First-principles data

SnWMoS6 in Cm was studied in rev-vdW-DF2 (remark: doubtful: the gap is so narrow that the bands may be inverted), where its electron band mass equals 0.90 m₀.
Within r²SCAN, ZnAs2 (zinc diarsenide) in Pna21 is found to have an electron band mass of 0.47 m₀. In experiments on ZnAs2 (monoclinic, P21/c), the electron mass is 0.35 m_e.
Within r²SCAN, a two-dimensional (2D) nanosheet of ScInTe3 in Cmc21 (2-layer slab) is found to have an electron band mass of 0.32 m₀.
Within TASK, a two-dimensional (2D) nanosheet of AuGaBrI3 in P1 (2-layer slab) is found to have an electron band mass of 1.83 m₀.